Computed values

crystal & case & theory & remark & result \\
\hline
amorphous SiO2 with 2.1 OSiMe3 and 2.1 OH per nm² & etch step (*O)3Si(OH) + HF(g) + NH3(g) → (*O)3SiF + H2O(g) + NH3(g) (HF replacing OH, with NH3 as the proton's relay), at the Si that starts bonded to O at 1.60, O at 1.61, O at 1.62 and O at 1.65 Å, whose 1.62 Å bond breaks, 1.45 nm² cell & r²SCAN+rVV10 & this method missed its lab check on barriers; a proton is already shared or passed in the adsorbed state; one patch of a glass that a learned potential made; one site of one small amorphous model & E$_{act}$ (adsorbed reactants → TS) 1.00 eV; overall energy barrier (largest increase from any state to a subsequent one, including desorption) 1.41 eV \\
bare Ge(111), with adatoms and rest atoms (2×2) & etch step SF4(g) → F (on 1 Ge) + SF3 (on 1 Ge) (SF4 breaking its S-F bond), 1.66 nm² cell & r²SCAN+rVV10 & not checked against measurements & E$_{act}$ (adsorbed reactants → TS) 0.07 eV; TS energy relative to isolated reactants -0.40 eV; ΔE‡_rev 1.87 eV; overall barrier height (largest energy of any state relative to any preceding state) 0.07 eV \\
slab of Si(110) whose top-layer atoms are each capped with one H & etch step (*Si)(*SiH)2Si• + BCl3(g) → (*Si)(*SiH)2SiCl + BCl2(g) (the dangling bond taking Cl from BCl3), 1.25 nm² cell & RPBE//r²SCAN+rVV10 & r2SCAN+rVV10 missed its lab check on barriers; semilocal DFT tends to lower or remove radicals' barriers & E$_{act}$ (adsorbed reactants → TS) 1.20 eV; TS energy relative to isolated reactants 1.32 eV; reverse activation energy relative to the adsorbed products 0.13 eV; overall energy barrier (largest increase from any state to a subsequent one, including desorption) 1.32 eV \\